Calculated properties

* AgAlSiTe<sub>4</sub> (space group I-4, No. 82): r2SCAN+rVV10 heat of formation -0.27 eV/atom
* Zr<sub>6</sub>Rh<sub>7</sub>Ga<sub>16</sub> (space group Fm-3m, No. 225): r2SCAN meta-GGA heat of formation -0.71 eV/atom
* Cu<sub>16</sub>Zn<sub>8</sub>Ge<sub>8</sub>OS<sub>31</sub> (space group Cm, No. 8): r2SCANh heat of formation -0.61 eV/atom
* Ga<sub>15</sub>Mo<sub>8</sub>BO<sub>48</sub> (space group Fmm2, No. 42): r2SCANh heat of formation -1.98 eV/atom
* Hf<sub>4</sub>NbN<sub>5</sub> (space group R-3m, No. 166): r2SCAN meta-GGA heat of formation -1.63 eV/atom
* MnNi<sub>4</sub> (space group Cmmm, No. 65): revTPSS heat of formation -0.10 eV/atom
* MgCd<sub>3</sub>(CO<sub>3</sub>)<sub>4</sub> (space group R-3, No. 148): r2SCAN meta-GGA heat of formation -1.69 eV/atom
* PbLa<sub>4</sub>Se<sub>3</sub> (space group I4/mmm, No. 139): r2SCAN+rVV10 heat of formation -1.92 eV/atom
* Zn8ZrTi7N16 (space group P1): r2SCANh heat of formation -1.09 eV/atom
* ScGeTe4 (space group Cmc21): r2SCAN+D4 heat of formation -0.57 eV/atom
* cubic pyrochlore Cd<sub>2</sub>Nb<sub>2</sub>O<sub>7</sub>: r2SCAN meta-GGA heat of formation -2.36 eV/atom
* Ag<sub>4</sub>Mn<sub>3</sub>O<sub>8</sub> (space group R32, No. 155): r2SCAN+U heat of formation -1.22 eV/atom
* MoRu<sub>4</sub>Al<sub>3</sub> (space group P4/mmm, No. 123): r2SCAN meta-GGA heat of formation -0.63 eV/atom
* Zn<sub>4</sub>TeSe<sub>3</sub> (space group R3m, No. 160): r2SCAN meta-GGA heat of formation -0.76 eV/atom
* SrNi2Ga2 (space group Fddd): r2SCAN meta-GGA heat of formation -0.41 eV/atom
* CrFe3As4 (space group Pm): r2SCAN meta-GGA heat of formation -0.13 eV/atom